## Na3PO4 (P-43n, cubic)
r²SCAN results
mass per unit volume: 2.66 g/cm^3
atomisation energy per atom: 4.57 eV atom⁻¹
measured: Na3PO4 (P-421c): cohesive energy 3550.7 kJ/mol (enthalpy of atomisation at 298 K)